DFT results

reaction MoO2Cl2* + H* → MoO2Cl* + HCl* on Si-terminated tetragonal MoSi2(112) precovered with 7.3 H per nm², A = 1.24 nm² / optB88-vdW//rev-vdW-DF2 (remark: the same calculation in rev-vdW-DF2 missed its lab check on clean surfaces' barriers; the barrier may be far too high, as the path may not begin at the reactant's lowest pose; the surface itself rearranges; the layer rearranges into a higher form than its reference, and a lower one may exist; the clean surface's value is doubtful) / energy of the transition state less that on the clean surface, both relative to the gas 0.88 eV
the reaction NH3* → NH2* + H* on Ru(0001) precovered with 1.3 dmbd per nm², 1.59 nm² cell, dmbd: 2,3-dimethylbutadiene / rev-vdW-DF2 (remark: this method missed its lab check on clean surfaces' barriers; the clean surface's cell may differ in width) / energy of the transition state less that on the clean surface, both relative to the gas 0.16 eV
decomposition of surface-bound HCOOH to surface-bound CHOH and O on Mo(110) with 7.1 coadsorbed F atoms per nm², A = 1.12 nm² / RPBE//rev-vdW-DF2 (remark: the barrier may be too high, as the path starts above the reactants' lowest state; the layer rearranges into a higher form than its reference, and a lower one may exist) / energy of the transition state less that on the clean surface, both relative to the gas 0.50 eV
reaction RhCp(CO)2* → Rh(CO)2* + (Cp)* on Rh(111) precovered with 1.9 (Cp) per nm², A = 1.57 nm² / rev-vdW-DF2 (remark: this method missed its lab check on clean surfaces' barriers; DFT didn't follow the whole path; the clean surface's value is doubtful; it binds differently on the clean surface) / energy of the transition state less that on the clean surface, both relative to the gas 0.48 eV
decomposition of surface-bound IrF6 to surface-bound IrF5 and F on Ir(111) with 7.8 coadsorbed Si atoms per nm², A = 1.03 nm² / rev-vdW-DF2 (remark: this method missed its lab check on clean surfaces' barriers; the surface itself rearranges; it binds differently on the clean surface; further bonds break past the saddle) / energy of the transition state less that on the clean surface, both relative to the gas -2.32 eV